{"compound": "clean (110) surface of RuAl", "system": "surface Ru atom (bonded to H, 6 Al and 4 Ru, and to C of the adsorbate; 0.1 Å above the adsorbate-free surface's top heavy atom) beside reacted HCOOH (split into CHO2 (on Al and Ru) and H (on Ru)), coverage 1.00 × 10¹⁴ cm⁻²", "method": "r2SCAN ΔSCF on r2SCAN+rVV10 geometries", "remark": "its lab check passed, but had no case like this; other products may be lower", "binding energy offset of the ruthenium 3d5/2 photoemission peak from the substrate's own peak [eV]": 0.51, "initial-state term of ΔEB(Ru 3d5/2) relative to the substrate line [eV]": 0.45, "final-state (screening) contribution to the Ru 3d5/2 binding energy shift from the substrate line [eV]": 0.06}